- β-Si3N4(0001) functionalized with 6.0 NH2 and 6.0 NH per square nanometer, reaction N-SiH(NMe2)2* + N → N-Si(NMe2)2* + NH (hydrogen abstraction by a radical; following N-H* + SiH(NMe2)3 → N-SiH(NMe2)2* + HNMe2; the grafted Si is bonded to one NH of the surface), 1.50 nm² cell: r2SCAN+rVV10 (remark: charges from the smooth valence density) transition-state Bader charge of the reacting silicon atom 2.55 e, transition-state Bader charge of the reacting hydrogen atom 0.00 e, transition-state Bader charge of the reacting nitrogen atom -0.32 e